Cd4Zn2SeS3Te2 in Cm; PBEsol+D3(BJ) (remark: doubtful: it includes the strain energy of another functional's geometry); Cd2ZnS2Te–Cd2ZnSe2Te mixing energy (P3m1 endmembers as reference) 7.394 meV per atom
Cd2ZnSeSTe in Cm; PBEsol+D3(BJ) (remark: doubtful: it includes the strain energy of another functional's geometry); Cd2ZnS2Te–Cd2ZnSe2Te mixing energy (P3m1 endmembers as reference) -0.115 meV per atom